DFT results

Q: What does HSE give for a Sr-on-Y substitution in Mg3La4Y [P4/mmm] (1 out of 4)?
A: The near-Fermi-level density of states (DOS, window half-width ≈ 0.4 eV) is 0.952 states/eV per atom.